Task: estimate the r²SCAN+U result for FeMnO12P4 (C2/c) (at 300 K).
Answer: percent of heat-carrying phonon scattering due to four-phonon processes 31 and percentage of lattice thermal conductivity from wave-like tunnelling 33

Q: What does r2SCAN give for Hf3Zr3AuSb2 (P-62m)?
A: The electric field gradient V_zz at Au is 8.96 ×10²¹ V/m², the asymmetry parameter of the electric field gradient at Au is 0.00, the size of the Au NMR quadrupolar coupling C_Q is 118 MHz and the highest zero-field quadrupole resonance frequency of the Au nuclei is 59.2 MHz.

Q: What does r²SCAN with HSE06 band edges give for the O vacancy in O3W (P-421m) (site 4e at 0.24 0.74 0.51) (remark: further charges may be stable; The perfect crystal gains by a distortion that a defect or a carrier set off in another calculation, so it is probably unstable at 0 K, and these numbers are for the undistorted form)?
A: The (+/2+) defect level above the top of the valence band is 2.44 eV and the (0/+) defect level above the top of the valence band is 2.47 eV.

Q: What does r2SCAN give for CoMn2Sb (Imm2)?
A: The square root of the a-axis mean-square displacement of Sb at 298 K is 0.074 angstrom, the b-axis RMS displacement of Sb at 298 K is 0.074 angstrom and the rms vibrational amplitude of antimony in the c direction at 298 K is 0.108 angstrom.

Q: What does HSE06 + spin-orbit coupling give for mobile electrons in B6Yb (Pm-3m)?
A: The thermoelectric power (TEP) at 300 K with doping of 1e+18 per cubic centimetre is -39 uV/K, the thermoelectric power (TEP) at 300 K with doping of 1e+19 per cubic centimetre is -48 uV/K, the thermoelectric power (TEP) at 300 K with doping of 1e+20 per cubic centimetre is -88 uV/K and the thermoelectric power (TEP) at 300 K with doping of 1e+21 per cubic centimetre is -17 uV/K.

Q: What does r²SCAN+U give for EuPo (Fm-3m)?
A: The Θ_CW is -27 K.

Q: What does r2SCAN give for La5Ag (Cm)?
A: The Bader partial charge averaged over La sites is 0.29 e and the Bader partial charge averaged over Ag sites is -1.46 e.

Task: estimate the r2SCAN result for AsPd2SbSr (P4/nmm).
Answer: Pugh ratio (K/G) 4.34

Q: What does r2SCAN give for the neutral Y vacancy in N7Si4SrY (P63mc) (Y-rich) (remark: ends as Sr on Y's site beside a vacancy of Sr)?
A: The defect formation enthalpy ΔH_f is 11.4 eV.

Q: What does r2SCAN give for O4SSr (P21/c) (at 600 K)?
A: The phonon thermal conductivity for a grain size of 100 nm is 1.2 W/(m·K), the thermal diffusivity of the lattice is 0.46 mm²/s and the specific-heat-weighted anharmonic phonon linewidth in percent of frequency is 4.5.

Q: What does r2SCAN give for Zr3NiCuAuAl3 (P-6)?
A: The electric field gradient V_zz at Au is -10.7 ×10²¹ V/m², the asymmetry parameter of the electric field gradient at Au is 0.00, the size of the Au NMR quadrupolar coupling C_Q is 142 MHz and the highest zero-field quadrupole resonance frequency of the Au nuclei is 71.1 MHz.

Q: What does r²SCAN with HSE06 band edges give for a Ni-on-Ca antisite in Ca4NiO6 (R-3c) (site 6a at 0 0 0.25) (remark: further charges may be stable)?
A: The (0/+) defect level above the top of the valence band is 1.38 eV and the (0/+) defect level below the bottom of the conduction band is 1.67 eV.